First-principles data

Within DD-PBE0 on HSE06 geometries, an Ag atom occupying an In lattice site (Ag_In) in bixbyite indium sesquioxide (Ia-3) (charge +1, spin 1/2, on the In site with 6 O at a mean 2.18 Å, about Ci symmetry, nucleus: In with 6 O at 2.13 to 2.28 Å, 3.37 Å from the atom with the most spin, mean of 2 alike) is found to have an e²Qq/h of ¹¹⁵In of 173 MHz and a net unpaired spin inside the atomic Voronoi polyhedron of -0.003 electrons.